formula	space group	case	theory	remark	result
Ga3Al3PAs5	Pmm2	Zn substituting for Ga (next to 3 As and 1 P), 1 in 6	GGA-PBEsol	-	energy of substitution 0.9 eV
brownmillerite-type dicalcium aluminate	-	-	rev-vdW-DF2	-	calculated widest gap in the density of states around E$_{F}$ 3.750 eV; calculated energy separation between the highest filled and lowest empty states 3.750 eV
WMoS$_{3}$Se	-	sheet	PBE0@PBE	doubtful	E$_{vac}$ − E$_{VBM}$ 6.4 eV
ZrSn4S10	-	Cl substituting for S (site 2 of 5) in a sheet, 1 in 20	SevenNet-l3i5 (machine-learned potential)	-	energy of substitution -1.0 eV